r2SCAN gives Mn4GeS8 (F222, #22) an elastic tensor component C44 of 14.0 GPa, an elastic tensor component C55 of 15.2 GPa and an elastic tensor component C66 of 42.8 GPa.
r2SCAN gives HoP5 (holmium pentaphosphide) (P21/m, #11) an elastic tensor component C46 of -5.8 GPa.
r2SCAN gives ReCsOF6 (P21/c, #14) an elastic tensor component C46 of 0.1 GPa.
r2SCAN predicts that AlIrRuFe (F-43m, #216) has an elastic tensor component C11 of 393 GPa, an elastic tensor component C12 of 172 GPa and an elastic tensor component C44 of 154 GPa.
r2SCAN+rVV10 predicts that C6H16O4SSn (P-1, #2) has an elastic tensor component C45 of -0.7 GPa, an elastic tensor component C46 of 1.7 GPa and an elastic tensor component C56 of 0.0 GPa.
r2SCAN gives Ti3Mg2O8 (C2/m, #12) an elastic tensor component C44 of 84.2 GPa, an elastic tensor component C55 of 56.7 GPa, an elastic tensor component C66 of 17.9 GPa, an elastic tensor component C15 of 26.9 GPa, an elastic tensor component C25 of -7.3 GPa and an elastic tensor component C35 of -64.9 GPa.
r2SCAN+U predicts that MnCO3 (P2/c) has an elastic tensor component C11 of 129 GPa, an elastic tensor component C12 of 95.2 GPa, an elastic tensor component C13 of 102 GPa, an elastic tensor component C22 of 181 GPa, an elastic tensor component C23 of 61.3 GPa and an elastic tensor component C33 of 177 GPa.
r2SCAN+rVV10 predicts that Fe4TeSe3 (Amm2, #38) has an elastic tensor component C44 of 12.9 GPa, an elastic tensor component C55 of 13.0 GPa and an elastic tensor component C66 of 37.5 GPa.